Calculated properties

With PBEsol, we obtain for a (100) film of LaCoNiAs2 (about 8 Å thick, with Ce for the outermost La) a mean distance to the nearest neighbour of 2.416 Å, a height between the outermost atoms of 6.679 Å and a distance from a replaced site to the nearest atom of the rest of the film of 2.830 Å.